crystal; case; method; remark; result
shorted MIM capacitor with a wurtzite Al0.67Sc0.33N(0001) layer and SrMoO3(001) electrodes (MoO2 termination); 8 cation planes thick, ordered alloy with zigzag chains of the rarer cation, cubic perovskite SrMoO3 strained to fit the film, single domain, polarity named as it started, at the interface that the polarization points toward; r²SCAN+rVV10; "not checked against measurements; the film didn't stay uniform, so its phase and any polarization are only the starting ones; an electrode reconstructed; an interface reacted"; "areal density of contacts between scandium in the film and molybdenum in the electrode 8.4 per nm²; smallest interatomic separation between film-side Sc and electrode-side Mo 2.57 Å; mean contact distance between the film's scandium and the electrode's molybdenum atoms 3.06 Å; areal density of contacts between scandium in the film and strontium in the electrode 1.2 per nm²; smallest interatomic separation between film-side Sc and electrode-side Sr 3.93 Å; mean contact distance between the film's scandium and the electrode's strontium atoms 3.93 Å"
hydroxylated monoclinic ZrO2(-111), with 4.5 bridging OH per nm²; C atom (bonded to 2 C and O) of intact adsorbed hexafluoroacetylacetone (enol), coverage 0.75 per nm²; r²SCAN+rVV10; "at best metastable, as a reacted form is lower; a bond of the surface opens"; "lower end of the C–C bond-length range 1.34 Å; longest C–C bond 1.51 Å; C-O bond distance 1.35 Å; height relative to the topmost heavy atom of the surface before adsorption 1.8 Å"
[MoO2(C6H4NO2)(OH)(H2O)] (solvent: water); "distorted octahedral, singlet, ligand bound by 1 carboxyl O and 1 ring N; ligand, in any protonation state: picolinate"; B3LYP-D4/C-PCM with no outer waters; -; "oxygen–hydrogen bond length for the most positive hydrogen 0.971 Å; vibrational ZPE 362.5 kJ/mol; Mo coordination number 6"
otherwise clean Ge(001)-2×1 with its in-plane lattice constant strained by −1.5%; "reaction BH2* → BH* + H* (decomposition of an adsorbed fragment; the group's H moves to a surface Ge atom that is three or more bonds from its site, and its B atom bonds to a surface Ge atom that is two bonds from its site) at the two atoms of one dimer (Ge-BH2 and Ge-H), periodic surface cell, 2.48 nm²"; transition-state theory on RPBE//r²SCAN+rVV10; "r2SCAN+rVV10 missed its lab check on barriers; a state with two lone dangling bonds may have a lower, spin-polarized form; the surface rearranged as it relaxed"; "log k (base 10, s⁻¹), 300 °C -2.0; log k (base 10, s⁻¹), 400 °C 0.2; log k (base 10, s⁻¹), 500 °C 1.9"
clean In2O3(111) slab with the bixbyite structure; reaction In* + 3 HCl(g) + CH3CN(g) → In vacancy holding 3 H + InCl3(CH3CN)(g) at a top In atom (originally bonded to 5 O), 1.78 nm^2 surface supercell; ωB97M-V//r²SCAN+rVV10; "not checked against measurements; the last uptake includes an O atom's return to its site"; net reaction energy per atom removed -2.27 eV
MoO2Cl2* → MoOCl2* + O* on Mo(110) precovered with 6.2 O/nm²; cell cross-section 1.12 nm^2; r²SCAN+rVV10//rev-vdW-DF2; "the same calculation in rev-vdW-DF2 missed its lab check on clean surfaces' barriers; the layer rearranges into a higher form than its reference, and a lower one may exist; an adsorbed state may be short-lived; it may split as it lands"; E_TS − E_IS, with the adsorbed reactant as initial state 0.71 eV
the (120) twin boundary in monoclinic HfO2; -; r2SCAN; "from thin grains and few k-points, so it can be tenths of an eV off; a lower structure may exist"; "position of the highest occupied level relative to the bulk valence band edge -0.07 eV; E_LUL − E_CBM,bulk -0.11 eV"
Si36O75H6 model of amorphous SiO2 with a 1:6 OH-to-Si ratio; reaction Si-OH + H2O → Si-OH + H2O of one molecule with one Si-OH bond, for cleavage of one typical Si–O bond of length 1.6 Å, Si center bound to 4 O, departing O bound to 1 H and 1 Si, Si–O–H angle 126°; r²SCAN+rVV10; "this method missed its lab check on reaction energies; the glass is a bond-switching model; an exchange, so it measures only a rearrangement of the glass"; E(reacted glass) + E(gas-phase by-product) − E(pristine glass) − E(gas-phase reactant) 0.00 eV